DFT results

Task: estimate the r²SCAN result for CsBeUN3 (P2_1/m).
Answer: cesium 5p occupation number per atom 5.9, Cs 5p-band center vs. VBM (occupied states) -8.47 eV, uranium 6d occupation number per atom 2.0, U 6d-band center vs. VBM (occupied states) -3.01 eV, uranium 5f occupation number per atom 2.6 and U 5f-band center vs. VBM (occupied states) -1.41 eV

Task: estimate the r2SCAN+U result for Cu2Fe3PdO8 (R-3m).
Answer: elastic tensor component C11 258 GPa, elastic tensor component C12 134 GPa, elastic tensor component C13 124 GPa, elastic tensor component C33 277 GPa, elastic tensor component C44 51.0 GPa and elastic tensor component C14 8.4 GPa

Q: What does r²SCAN give for Cu2In2TeS3 (C2)?
A: The incompressibility is 66 GPa.

Task: estimate the r²SCAN result for Nb12VSn3 (Pmmm).
Answer: modulus of elasticity in shear 64.5 GPa, Young's modulus (Y) 172 GPa, Poisson ratio 0.33, density ρ 8.64 g/cm^3, bulk modulus 171 GPa and universal anisotropic index 0.30

Q: What does r²SCAN give for Mg4GaSn2 (I4/mmm)?
A: The principal EFG component Vzz at the Mg site is 1.07 ×10²¹ V/m², the Mg quadrupolar asymmetry parameter ηQ is 0.55, the size of the Mg NMR quadrupolar coupling CQ is 5.15 MHz, the highest NQR transition frequency for Mg is 1.47 MHz, the principal EFG component Vzz at the Ga site is -10.0 ×10²¹ V/m² and the Ga quadrupolar asymmetry parameter ηQ is 0.00.

Q: What does r2SCAN+U give for Sr2CeMnO6 (P2_1/c)?
A: The oxygen 2p occupation number per atom is 5.0 and the O 2p-band center vs. VBM (occupied states) is -1.67 eV.

Task: estimate the r2SCAN+U result for Rb5Pu2F12 (C2/m).
Answer: orbital-resolved DOS at EF for Pu 6d (eV⁻¹ per Pu atom) 0.010, orbital-resolved DOS at EF for Pu 5f (eV⁻¹ per Pu atom) 4.48 and orbital-resolved DOS at EF for F 2p (eV⁻¹ per F atom) 0.036

Q: What does r2SCAN+U give for CaMn7O12 (Im-3)?
A: The principal EFG component Vzz at the Ca site is 0.00 ×10²¹ V/m², the principal EFG component Vzz at the O site is -7.85 ×10²¹ V/m², the O quadrupolar asymmetry parameter ηQ is 0.59, the size of the O NMR quadrupolar coupling CQ is 4.86 MHz and the highest NQR transition frequency for O is 1.38 MHz.